amorphous GeO2, reaction Ge-O + NH3 → Ge-NH2 + H-O of one molecule with one Ge-O bond, at one 1.76 Å bond picked as typical, with the attacked Ge bonded to O at 1.74, O at 1.75, O at 1.76 and O at 1.77 Å, and the leaving O to 2 Ge at an angle of 126° to the bond by r2SCAN+rVV10 (remark: not checked against measurements; a learned potential made the glass; other bonds change too) -> ΔE(free molecule + empty glass → pre-reaction complex) -1.02 eV
vitreous La2Si2O7, reaction Si-O + HF → Si-F + H-O of one molecule with one Si-O bond, one bond selected for low product energy, r = 1.64 Å, CN(attacked Si) = 4 O, CN(leaving O) = 1 Si + 2 La, angles to the bond at the leaving atom 96° and 108° by r2SCAN+rVV10 (remark: not checked against measurements; a learned potential made the glass; other bonds change too; the search is unsure in glasses with a metal) -> ΔE(free molecule + empty glass → pre-reaction complex) -0.86 eV
vitreous GeSe, reaction Ge-Se + H2 → Ge-H + H-Se of one molecule with one Ge-Se bond, for one 2.4 Å Ge–Se bond selected for low product energy, attacked Ge coordinated by 4 Se, leaving Se by 2 Ge, Ge–Se–Ge angle 94° by r2SCAN on r2SCAN+rVV10 geometries (remark: not checked against measurements; a learned potential made the glass) -> ΔE(free molecule + empty glass → pre-reaction complex) 0.27 eV
amorphous Si4O5N2, reaction Si-N + HCl → Si-Cl + H-N of one molecule with one Si-N bond, at one 1.84 Å bond picked for a low product, with the attacked Si bonded to 3 O and 1 N, and the leaving N to 3 Si at angles of 110° and 142° to the bond by r2SCAN+rVV10 (remark: not checked against measurements; a learned potential made the glass) -> ΔE(free molecule + empty glass → pre-reaction complex) 1.59 eV
borophosphosilicate glass with three B and two P to 14 Si (modelled as Si28B6P4O75), reaction Si-O + CH3OH → Si-OCH3 + H-O of one molecule with one Si-O bond, at one 1.64 Å bond picked for a low product, with the attacked Si bonded to 4 O, and the leaving O to 1 P and 1 Si at an angle of 137° to the bond by r2SCAN on r2SCAN+rVV10 geometries (remark: not checked against measurements; the glass is a bond-switching model) -> ΔE(free molecule + empty glass → pre-reaction complex) -0.26 eV